Simulation summary

isolated Cl⁰–Os⁰ atom pair, lowest-energy electronic solution found, head-on encounter, energy as E_CM by scalar-relativistic PBE0 (remark: not checked against measurements; lacks spin-orbit coupling, which matters here) → minimum internuclear distance at a collision energy of 1 eV 1.687 Å, minimum internuclear distance at a collision energy of 3 eV 1.628 Å, minimum internuclear distance at a collision energy of 10 eV 1.494 Å, minimum internuclear distance at a collision energy of 30 eV 1.301 Å, minimum internuclear distance at a collision energy of 100 eV 1.055 Å